| Crystal | System | Method | Remark | Spin-up RA product [fΩ m²] | Spin-down RA product [fΩ m²] |
|---|---|---|---|---|---|
| Mo at the (221)[1-10] Σ9 STGB of fcc Cu | taking the place of copper atoms, 2.61 solute atoms per square nanometre | r²SCAN + Landauer transport | this method missed its lab check on pure metals' clean boundaries; what a magnetic solute adds depends strongly on the functional; the functionals differ on the solute's moment; may not be converged | 1.99 | 1.88 |
| substitutional Mn on Al sites at the Σ3 (112)[1-10] STGB in CsCl-structured RuAl | solute coverage 2.29 atoms/nm² | PBEsol + Landauer transport | the same calculation in r2SCAN missed its lab check on pure metals' clean boundaries; what a magnetic solute adds depends strongly on the functional; the functionals differ on the solute's moment; may not be converged | 2.09 | 1.59 |
| Co at the Σ5 (210)[001] symmetric tilt grain boundary of Rh (fcc) | taking the place of rhodium atoms, 3.1 solute atoms per square nanometre | PBEsol + Landauer transport | the same calculation in r2SCAN missed its lab check on pure metals' clean boundaries; what a magnetic solute adds depends strongly on the functional; may not be converged | 0.820 | 0.777 |
| Co at the (11-23)[1-100] symmetric tilt grain boundary in hcp Ru | substituting for Ru, 3.63 solute atoms per nm² | PBEsol + Landauer transport | the same calculation in r2SCAN missed its lab check on pure metals' clean boundaries; the solute changed the boundary's structure; what a magnetic solute adds depends strongly on the functional; the functionals differ on the solute's moment; may not be converged | 1.24 | 1.28 |
| Co substituting for Al at the Σ3 (112)[1-10] symmetric tilt grain boundary in CsCl-type NiAl | 4.98 solute atoms per nm² | LDA + Landauer transport | the same calculation in r2SCAN missed its lab check on pure metals' clean boundaries; the solute changed the boundary's structure; the functionals differ widely on the added resistance; what a magnetic solute adds depends strongly on the functional; the functionals differ on the solute's moment; may not be converged; its magnetic state is unsure | 1.46 | 1.46 |